Calculated properties

At the PBE level, InAlAsP (Pm) shows a volume of 24.8 Å³ per atom.